Formula; Symmetry; Case; Method; Result
monoclinic Rh5Ge; No. 12; -; rSCAN; density of states within about 0.2 eV of the Fermi level 1.130 states/eV per atom
trigonal Rh2Mg2Sn; No. 164; -; PBEsol; "density of states within about 0.2 eV of the Fermi level 0.448 states/eV per atom; shear modulus (Hill average) 45.14 GPa; Young's modulus (Hill average) 118.5 GPa; elastic constant C11 190.1 GPa; elastic constant C12 97.33 GPa; elastic constant C13 56.84 GPa"
Cu2HgSnSTe3; Cm; +3% uniaxial strain along [010]; LDA; density of states within about 0.2 eV of the Fermi level 0.059 states/eV per atom
monoclinic CrFe2Te4; No. 8; on the lattice of CrV2Te4; PBEsol; "density of states within about 0.2 eV of the Fermi level 1.037 states/eV per atom; spin polarisation near the Fermi level -5.29 %; largest spin moment on one atom 2.506 μB"
tetragonal TiNb2In; No. 131; -; PBEsol; density of states within about 0.2 eV of the Fermi level 1.410 states/eV per atom
orthorhombic MgTiPd4; No. 65; on the lattice of MgTiAu4; r2SCAN+SOC; density of states within about 0.2 eV of the Fermi level 0.672 states/eV per atom
tetragonal Ti3Au2In; No. 123; at 16 GPa; r2SCAN; "density of states within about 0.2 eV of the Fermi level 0.638 states/eV per atom; spin polarisation near the Fermi level 7.96 %"
moncheite (PtTe2); -; +1% biaxial strain in the (0001) plane; HSE12s; density of states within about 0.2 eV of the Fermi level 0.321 states/eV per atom
tetragonal Sc2TiCu; No. 123; -0.5% uniaxial strain along [001]; LDA (VWN); "density of states within about 0.2 eV of the Fermi level 1.180 states/eV per atom; mean Fermi velocity 2.389 10⁵ m/s"
monoclinic MoNb2Si3Ge3; No. 5; -; HSE06; density of states within about 0.2 eV of the Fermi level 0.208 states/eV per atom
YHg2Al2; I4/mmm; on the lattice of YAu2Al2; r2SCAN+SOC; density of states within about 0.2 eV of the Fermi level 0.205 states/eV per atom
orthorhombic ordered Zr0.25Ti0.75N; No. 65; -; LDA; density of states within about 0.2 eV of the Fermi level 0.407 states/eV per atom
orthorhombic Li3SbTe4; No. 65; -; WC; density of states within about 0.2 eV of the Fermi level 0.226 states/eV per atom
hexagonal Mg4IrPtAl2; No. 187; -1% biaxial strain in the (0001) plane; HSE06; "density of states within about 0.2 eV of the Fermi level 0.310 states/eV per atom; energy relative to the unstrained cell 2.285 meV/atom; mean in-plane stress, positive in tension -2.427 GPa"
trigonal TiSnPtSe6; No. 156; -1% uniaxial strain along [1-100]; r2SCAN+rVV10; density of states within about 0.2 eV of the Fermi level 0.135 states/eV per atom
cubic BaPbO3; -; -; OFR2; density of states within about 0.2 eV of the Fermi level 0.299 states/eV per atom